Relaxed structures from a DFT study of Ca on Al's site next to F on O's site in Al2O3 (R-3c)

They can include metastable forms and reference structures, such as a clean host or a free molecule. Learned potentials proposed many of the starting structures, and made any amorphous part.

A periodic cell (Al75CaFO113, charge -2), relaxed in r2SCAN:
190
Lattice="4.7594 10.9914 -4.332 7.1392 -9.6175 -4.332 -11.8986 -1.3739 -4.332" pbc="T T T"
O -0.726 -1.476 -11.915
O 1.667 0.081 -11.877
O -0.932 1.381 -11.901
Al 0.001 0.01 -11.078
Al 0.012 -2.743 -10.589
Al -2.375 1.38 -10.593
Al 2.376 1.371 -10.58
O -1.641 -2.853 -9.756
O 3.106 -2.84 -9.752
O -4.029 -1.26 -9.756
O 5.478 -1.235 -9.764
O -1.646 5.384 -9.754
O -1.618 -5.366 -9.745
O -3.826 -4.1 -9.746
O 0.933 -4.12 -9.743
O 0.727 -1.26 -9.739
O -1.46 0 -9.75
O 3.297 0.005 -9.736
O -4.023 1.262 -9.744
O 0.725 1.256 -9.733
O 5.483 1.269 -9.749
O -1.649 2.86 -9.741
O 3.107 2.856 -9.732
O -3.833 4.121 -9.735
O 0.918 4.122 -9.742
O -3.785 -7.031 -9.494
Al -4.772 -5.548 -9.031
Al 0.01 -5.497 -8.901
Al -2.379 -1.379 -8.918
Al 2.376 -1.368 -8.897
Al 7.127 -1.362 -8.914
Al -4.743 2.745 -8.895
Al 0.001 2.75 -8.905
Al 4.751 2.747 -8.904
Al -2.374 6.868 -8.919
Al -4.732 -8.258 -8.477
Al -2.39 -4.134 -8.425
Al 2.372 -4.119 -8.418
Al -4.754 -0.002 -8.428
Al -0.004 0 -8.426
Al 4.757 0.006 -8.423
Al 9.516 0.01 -8.425
Al -2.375 4.126 -8.423
Al 2.377 4.123 -8.424
Al -4.76 8.244 -8.422
O -0.914 -9.629 -7.576
O -5.483 -6.754 -7.583
O -0.738 -6.763 -7.578
O 1.438 -5.494 -7.574
O -5.493 -4.222 -7.581
O -0.732 -4.231 -7.579
O -3.11 -2.635 -7.59
O 1.628 -2.621 -7.587
O 6.35 -2.527 -7.625
O -5.669 -1.38 -7.59
O -0.926 -1.382 -7.596
O 8.597 -1.363 -7.582
O 3.816 -1.348 -7.573
O -3.111 -0.118 -7.6
O 1.639 -0.095 -7.566
O 6.41 -0.069 -7.59
O -5.461 1.484 -7.579
O -0.725 1.481 -7.588
O 4.033 1.486 -7.588
O 8.787 1.49 -7.578
O -3.287 2.744 -7.575
O 1.455 2.751 -7.576
O 6.213 2.756 -7.578
O -5.451 4.021 -7.572
O -0.728 4.01 -7.575
O 4.034 4.013 -7.586
O -7.836 5.63 -7.582
O -3.112 5.618 -7.601
O 1.641 5.6 -7.57
O -5.67 6.873 -7.574
O -0.921 6.883 -7.609
O -3.109 8.139 -7.586
O -3.096 -8.406 -7.518
O -3.283 -5.459 -7.53
O 3.942 -4.165 -7.52
O 8.758 4.013 -7.548
Al -2.398 -6.878 -6.751
Al 9.541 -2.748 -6.756
Al -7.128 -6.869 -6.749
Al 2.336 -6.888 -6.731
F 6.929 -4.578 -6.671
Al -4.763 -2.758 -6.75
Al -0.011 -2.747 -6.742
Al 4.724 -2.716 -6.706
Al -7.106 1.374 -6.742
Al -2.371 1.352 -6.743
Al 2.388 1.394 -6.732
Al 7.145 1.386 -6.741
Al -4.739 5.503 -6.728
Al -0.018 5.51 -6.727
Al 4.757 5.494 -6.736
Al -2.383 9.623 -6.74
Al 2.374 -9.624 -6.256
Al -4.754 -5.494 -6.305
Al -0.019 -5.494 -6.256
Al 4.666 -5.47 -6.26
Al -7.141 -1.375 -6.26
Al -2.393 -1.396 -6.276
Al 2.352 -1.353 -6.25
Al 7.135 -1.363 -6.272
Al 4.777 2.757 -6.264
Al -2.392 6.902 -6.282
Al -9.459 2.731 -6.233
Al -0.007 2.748 -6.249
Al -4.73 2.762 -6.236
Al 2.376 6.862 -6.249
Al 7.144 6.868 -6.248
O -1.675 0.066 -5.465
O 3.142 2.643 -5.459
O -1.476 5.558 -5.498
O 3.082 -8.141 -5.394
O 0.898 -6.874 -5.416
O -1.653 -5.612 -5.401
O 3.047 -5.603 -5.399
O -8.791 -4.006 -5.413
O -4.037 -4.01 -5.414
O 0.716 -4.01 -5.412
O -1.472 -2.766 -5.428
O -6.224 -2.747 -5.426
O 3.246 -2.694 -5.383
O -8.786 -1.487 -5.41
O -4.038 -1.497 -5.424
O 0.706 -1.485 -5.419
O 5.483 -1.462 -5.417
O -6.393 0.097 -5.423
O 3.109 0.124 -5.411
O -8.538 1.349 -5.401
O -3.851 1.35 -5.419
O 0.913 1.387 -5.383
O 5.69 1.381 -5.416
O -6.376 2.636 -5.393
O -1.661 2.586 -5.431
O -4 4.248 -5.395
O 0.732 4.218 -5.382
O 5.517 4.238 -5.421
O 3.339 5.498 -5.437
O 0.723 6.767 -5.416
O 5.501 6.766 -5.407
O 3.102 8.346 -5.404
O 0.914 9.614 -5.418
O 5.59 -6.792 -5.328
O 5.329 -3.966 -5.308
Al 4.752 -8.216 -4.572
Al -2.393 -4.13 -4.573
Al 2.365 -4.102 -4.563
Al -9.528 -0.005 -4.564
Al -4.772 -0.021 -4.573
Al -0.045 -0.028 -4.569
Al 4.77 0.005 -4.573
Al 2.441 4.136 -4.563
Al 4.759 8.252 -4.573
Al -2.294 4.148 -4.529
Al 2.369 -6.86 -4.083
Al -4.76 -2.752 -4.103
Al -0.01 -2.773 -4.089
Al 4.744 -2.744 -4.054
Al -2.436 1.346 -4.099
Al -7.145 1.365 -4.091
Al 2.416 1.369 -4.09
Al -0.065 5.517 -4.056
Al 4.802 5.516 -4.082
O -0.93 -4.139 -3.252
O -5.501 -1.277 -3.256
O -3.342 -0.036 -3.256
O -0.861 1.027 -3.297
O 4.073 1.248 -3.256
O 1.94 2.89 -3.282
O 1.796 5.419 -3.326
O 1.636 -5.38 -3.243
O 3.809 -4.117 -3.215
O -3.114 -2.868 -3.249
O 1.638 -2.86 -3.241
O -0.731 -1.352 -3.235
O 4.022 -1.256 -3.238
O 1.455 0.006 -3.248
O -5.514 1.242 -3.239
O -3.193 2.799 -3.231
O 3.965 4.16 -3.23
Ca -0.085 2.901 -2.708
Al -2.376 -1.382 -2.413
Al 2.361 -1.367 -2.403
Al -0.015 0.022 -1.915
O 0.92 -1.381 -1.082
O -1.673 -0.117 -1.073
O 0.73 1.399 -0.997
